First-principles data

Nb₅Si₃ (I4/mcm, #140), spin-orbit: if heavy by r²SCAN with the coupling to phonons → Sommerfeld coefficient γ in r2SCAN, with any correction for spin-orbit coupling 8.93 mJ/(mol K²)